Computed values

r2SCAN+SOC predicts that Au4AgCu2Sn5 (P3m1) has a DOS within ~0.4 eV of E_F of 0.367 states/eV per atom.
r2SCAN+SOC predicts that Y4CBiSb (Cmcm) (remark: doubtful: it includes the strain energy of another functional's geometry) has an Y4CSb2–Y4CBi2 mixing energy (I4/mmm endmembers as reference) of 2.089 meV per atom.
DFT (PBEsol) predicts that a neutral iron-on-silicon antisite in L21 ZrFe2Si (32-site supercell, all Δμ = 0 relative to the elemental phases) has a defect formation enthalpy ΔH_f of 2.66 eV.
HSEsol predicts that a (10-11)-oriented slab of Ti4Mo3 (film thickness ~11 Å, {433}-oriented with respect to the parent cubic axes, Nb in place of the outermost Ti) has a calculated electronic band gap of 0.00 eV.